First-principles data

formula  system  functional  remark  mean ICOHP of the intact back bonds to O before the modification (surface Hf bonded to 1 Cl of the added atoms) [eV]  mean ICOHP of the intact back bonds to O after the modification (surface Hf bonded to 1 Cl of the added atoms) [eV]
hydroxylated monoclinic HfO2(-111), with 2.3 terminal OH and 2.3 bridging OH per nm², after adsorbing 4.6 HCl per nm²  1.31 nm² cell  r2SCAN+rVV10  from a provisional projection  -4.82  -4.40